transition-state theory on HSE06-D3(BJ)//r²SCAN+rVV10 predicts that Mo(CO)6 adsorbed on a full inhibitor layer of 2,2,6,6-tetramethyl-3,5-heptanedione (enol) (bound by Hthd + OH* → C11H19O2* + H2O; 1.4 per nm²) on amorphous SiO$_2$ surface with an OH density of 4.1 nm⁻² (1.45 nm² supercell) (remark: not checked against measurements; one patch of a glass that a learned potential made; the reference layer relaxed to a lower form; the slab has a lower form; with estimated vibrations) has an Arrhenius activation energy of molecular desorption at 250 °C of 0.48 eV, a lg(k$_{des}$/s⁻¹), molecular desorption, T = 150 °C of 10.7, a lg(k$_{des}$/s⁻¹), molecular desorption, T = 250 °C of 11.8 and a lg(k$_{des}$/s⁻¹), molecular desorption, T = 350 °C of 12.5.